{"compound": "Tl2CdSnTe4", "space_group": "I-42m, tetragonal", "method": "HSE06", "p-type Fermi surface complexity factor calculated with the HSE06 hybrid functional": 1.4, "smallest principal hole effective mass (HSE06) [m_e]": 0.29, "maximum effective mass of holes over all directions with the HSE06 hybrid functional [m_e]": 1.51, "smallest HSE06-calculated vertical energy distance from the hole band to the next band near the VB edge [eV]": 0.59, "assured hole Fermi surface complexity factor (HSE06)": 1.4, "assured hole density-of-states effective mass (HSE06) [m_e]": 0.50}
{"compound": "wurtzite-stannite Cu2CdSiSe4", "method": "HSE06", "p-type Fermi surface complexity factor calculated with the HSE06 hybrid functional": 0.9, "smallest principal hole effective mass (HSE06) [m_e]": 0.41, "maximum effective mass of holes over all directions with the HSE06 hybrid functional [m_e]": 1.37, "smallest HSE06-calculated vertical energy distance from the hole band to the next band near the VB edge [eV]": 0.05, "assured hole Fermi surface complexity factor (HSE06)": 0.9, "assured hole density-of-states effective mass (HSE06) [m_e]": 0.70}
{"compound": "Ag2ZnSnS4", "space_group": "I-42m, tetragonal", "method": "HSE06", "p-type Fermi surface complexity factor calculated with the HSE06 hybrid functional": 2.0, "smallest principal hole effective mass (HSE06) [m_e]": 0.76, "maximum effective mass of holes over all directions with the HSE06 hybrid functional [m_e]": 0.90, "smallest HSE06-calculated vertical energy distance from the hole band to the next band near the VB edge [eV]": 0.02, "assured hole Fermi surface complexity factor (HSE06)": 2.0, "assured hole density-of-states effective mass (HSE06) [m_e]": 1.33}
{"compound": "Cu2InGaTe2Se2", "space_group": "C2, monoclinic", "method": "HSE06", "p-type Fermi surface complexity factor calculated with the HSE06 hybrid functional": 0.9, "smallest principal hole effective mass (HSE06) [m_e]": 0.24, "maximum effective mass of holes over all directions with the HSE06 hybrid functional [m_e]": 0.62, "smallest HSE06-calculated vertical energy distance from the hole band to the next band near the VB edge [eV]": 0.07, "assured hole Fermi surface complexity factor (HSE06)": 0.9, "assured hole density-of-states effective mass (HSE06) [m_e]": 0.36}
{"compound": "GaAlAsP", "space_group": "R3m, rhombohedral", "method": "HSE06", "p-type Fermi surface complexity factor calculated with the HSE06 hybrid functional": 1.1, "smallest principal hole effective mass (HSE06) [m_e]": 0.41, "maximum effective mass of holes over all directions with the HSE06 hybrid functional [m_e]": 1.05, "smallest HSE06-calculated vertical energy distance from the hole band to the next band near the VB edge [eV]": 0.05, "assured hole Fermi surface complexity factor (HSE06)": 1.1, "assured hole density-of-states effective mass (HSE06) [m_e]": 0.55}
{"compound": "HoInS2", "space_group": "R-3m, rhombohedral", "method": "HSE06", "remark": "without spin-orbit coupling", "p-type Fermi surface complexity factor calculated with the HSE06 hybrid functional": 1.3, "smallest principal hole effective mass (HSE06) [m_e]": 0.15, "maximum effective mass of holes over all directions with the HSE06 hybrid functional [m_e]": 0.55, "smallest HSE06-calculated vertical energy distance from the hole band to the next band near the VB edge [eV]": 1.67, "assured hole Fermi surface complexity factor (HSE06)": 1.3, "assured hole density-of-states effective mass (HSE06) [m_e]": 0.35}
{"compound": "Be2Ge2AsP3", "space_group": "C2, monoclinic", "method": "HSE06", "p-type Fermi surface complexity factor calculated with the HSE06 hybrid functional": 1.3, "smallest principal hole effective mass (HSE06) [m_e]": 0.23, "maximum effective mass of holes over all directions with the HSE06 hybrid functional [m_e]": 0.83, "smallest HSE06-calculated vertical energy distance from the hole band to the next band near the VB edge [eV]": 0.04, "assured hole Fermi surface complexity factor (HSE06)": 1.3, "assured hole density-of-states effective mass (HSE06) [m_e]": 0.43}
{"compound": "Cd3BeS4", "space_group": "I-42m, tetragonal", "method": "HSE06", "p-type Fermi surface complexity factor calculated with the HSE06 hybrid functional": 1.1, "smallest principal hole effective mass (HSE06) [m_e]": 0.93, "maximum effective mass of holes over all directions with the HSE06 hybrid functional [m_e]": 0.97, "smallest HSE06-calculated vertical energy distance from the hole band to the next band near the VB edge [eV]": 0.04, "assured hole Fermi surface complexity factor (HSE06)": 1.1, "assured hole density-of-states effective mass (HSE06) [m_e]": 1.01}